Simulation summary

| Compound | Symmetry | Case | Theory | Remark | Work function [eV] | observed |
|---|---|---|---|---|---|---|
| Cd5ZnO6 (010) surface | #12 | 14.7 Å thick film | DFT-r2SCAN | - | 4.72 | - |
| CaCo4Sn6 | - | (001) film, roughly 9 angstroms thick, using the ordered phase's crystallographic axes | DFT-HSE06 | doubtful: this k-mesh is coarse for a metal | 4.53 | - |
| Ir2CoNi | - | (100) film, ~7 Å thick | HSE12 | doubtful | 4.82 | - |
| Mg2In5Bi (100) surface | #55 | 16.9 Å thick film | DFT-PBEsol | doubtful: the cells may differ in a second way, such as a distortion that only some of them made, so their differences needn't come from the stated change | 4.01 | - |
| SnPtSe4 | - | Al substituting for Sn in a sheet, 16.7% Al | DFT-r2SCAN | - | 5.99 | - |
| Zr2NbRh (110) surface | #123 | 11.6 Å thick film | OFR2 | - | 3.92 | - |
| Mo3N2 (10-11) surface | #166 | 4.9 Å thick film | r²SCAN+rVV10 | - | 4.56 | - |
| PdBiTe | P213 | (001) surface, 10.0 Å film | optB88-vdW | - | 4.53 | - |
| ScAuIn | P-6m2 | (11-20) surface, 4.7 Å film | DFT-r2SCAN | - | 4.08 | - |
| RuRh2Co2Al5 (010) surface | #8 | 4.1 Å thick film | DFT-r2SCAN | - | 4.68 | - |
| MnAsSe | - | (001) film, roughly 8 angstroms thick, using the ordered phase's crystallographic axes | v2-sregTM | doubtful | 4.84 | - |
| Hf3NbAl2 (10-10) surface | #164 | 8.3 Å thick film | r²SCAN+D3(BJ) | - | 3.83 | - |
| In3Cu2Co2Sb3 (11-20) surface | #156 | 8.3 Å thick film | BEEF-vdW | - | 4.56 | - |
| PdGa3 (100) surface | #63 | 6.8 Å thick film | r²SCAN+SOC | - | 4.18 | - |
| La2ScGe2 (100) surface | #127 | 7.5 Å thick film | BEEF-vdW | - | 2.83 | - |
| Mg2In7 | P-31m | (0001) surface, 21.9 Å film | DFT (LDA) | doubtful: the k-mesh, or the interpolation on it, may be too coarse | 4.23 | - |
| Pb3S2Se (100) surface | #71 | 6.3 Å thick film | DFT-r2SCAN | - | 4.33 | - |
| BaIn2Ga2 (100) surface | #139 | 9.5 Å thick film | DFT-r2SCAN | - | 3.72 | - |
| UB2 | P6/mmm | (10-11) surface, 11.0 Å film | PBEsol+SOC | - | 3.33 | UB2 (P6/mmm): work function = 3.3 eV (extrapolated to 0 K from linear high-temperature dependence) |
| SiBiTe3 | - | neutral silicon vacancy in a sheet, 30-atom host supercell | DFT (LDA) | - | 5.47 | - |
| Mg3AuAg2 | - | (101) film, ~9 Å thick ({310} of the parent cubic lattice) | DFT-HSE06 | - | 3.58 | - |
| Ti3AgTe6 | R-3 | (11-20) surface, 9.8 Å film | DFT-PBEsol | - | 5.00 | - |
| Sc2ZrZn (110) surface | #123 | 6.8 Å thick film | DFT-HSE06 | - | 3.40 | - |
| Zr2SSeTe2 | Pm | sheet, 4 layers | N12 | doubtful | 4.52 | - |
| Rb2WF4Cl2 (010) surface | #12 | 9.2 Å thick film | DFT-r2SCAN | - | 2.80 | - |
| TaRuRhGa (100) surface | #119 | 8.2 Å thick film | DFT-PBEsol | - | 4.64 | - |
| La2AgCu (110) surface | #26 | 3.7 Å thick film | DFT-r2SCAN | - | 3.44 | - |
| ScAu8Ag2 (100) surface | #12 | 21.4 Å thick film | DFT-r2SCAN | - | 4.32 | - |
| Y4SnC2Bi | P-6m2 | (11-20) surface, 9.0 Å film | DFT-r2SCAN | - | 2.67 | - |
| Sc2Hf2Co3 (10-11) surface | #166 | 11.2 Å thick film | r²SCAN+rVV10 | - | 3.31 | - |
| IrRhCoAl3 (110) surface | #99 | 8.3 Å thick film | DFT-PBEsol | - | 5.01 | - |
| TiCoNi4Al4 (010) surface | #8 | 8.1 Å thick film | r²SCAN+rVV10 | - | 4.80 | - |